fluorinated monoclinic HfO2(-111), with 18.3 F per nm², ligand transfer F* + PCl3 → Cl* + PFCl2, which hands Cl to a top Hf atom (originally bonded to 5 F and 3 O), 1.31 nm² cell | r2SCAN+rVV10 (remark: other bonds change too; the product has a lower form; the starting site has a lower form; the surface is metastable, as it has a lower form) | length of the new Cl-Hf bond in the product: 2.60 Å